Simulation summary

MnVO3 (Cc) by PBE+U -> E$_{form}$ -2.26 eV atom⁻¹
Co6NiPd (P63/mmc) by r2SCAN meta-GGA -> E$_{form}$ 0.03 eV atom⁻¹
ZrGe (Pnma) by DFT (PBE) -> E$_{form}$ -0.81 eV atom⁻¹
Pb$_3$Bi$_2$Te$_6$ (R$\bar{3}$m, rhombohedral) by rev-vdW-DF2 -> E$_{form}$ -0.32 eV atom⁻¹
wolframite-type GaTaO4 (P2/c) by r2SCAN meta-GGA -> E$_{form}$ -2.69 eV atom⁻¹
RbGa15O23 (R-3m), no spin by r2SCAN meta-GGA -> E$_{form}$ -2.05 eV atom⁻¹
LaCoC$_2$H (Amm2, orthorhombic) by r2SCAN meta-GGA -> E$_{form}$ -0.30 eV atom⁻¹
Cs$_2$CaMgF$_6$ (P6$_3$/mmc, hexagonal) by r2SCAN0 -> E$_{form}$ -3.70 eV atom⁻¹